F2 Ni1 S6 (C2/m), (010) surface plane, F termination above 2 S, from the bulk band edges by r²SCAN+rVV10 -> electron affinity 5.04 eV